Calculated properties

Cu₂HgGeS₄ in #1 was studied in DFT (PBEsol), where its computed energy band gap equals 0.00 eV. In the lab, Cu2HgGeS4 (high-temperature orthorhombic, Pmn21) shows a band gap of 1.6 eV.
SrMgZnSi2 in P42/mmc was studied in HSE06 hybrid DFT, where its computed energy band gap equals 0.00 eV.
Within DFT-LDA, Ag3In2Sn3 in R-3m is found to have a computed energy band gap of 0.00 eV.
Within SCAN0, Mg4SSe2Te in I-42m is found to have a computed energy band gap of 4.39 eV.